| Formula | Symmetry | System | Functional | Remark | Net magnetic moment [μB/atom] |
|---|---|---|---|---|---|
| triclinic C6H8Cl6Cu2N4 | P-1, no. 2 | -2.4% biaxial (001) strain at constant perpendicular cell length | r2SCAN+D4 | not the ground state | 0.08 |
| orthorhombic Mn2TaB4 | Immm, no. 71 | - | r²SCAN | - | 0.62 |
| trigonal MoVSnS6 | P3m1, no. 156 | under 3 GPa pressure | HSE | - | 0.12 |
| pyrochlore V2Y2O7 | - | +0.75% (111) biaxial strain | r²SCAN | - | 0.18 |